Calculated properties

GGA-PBEsol predicts that randomly placed Ni atoms on Ru sites in cubic ruthenium aluminide (Pm-3m, No. 221) (24% of Ru sites, equivalent to 11.8 per 100 total lattice sites) has a shortest Ni–Ni distance of 2.89 Å, a d_min(Ni–Ru) of 2.87 Å, a d_min(Ni–Al) of 2.51 Å, a shortest Ru–Ru distance of 2.93 Å, a d_min(Ru–Al) of 2.47 Å and a shortest Al–Al distance of 2.91 Å.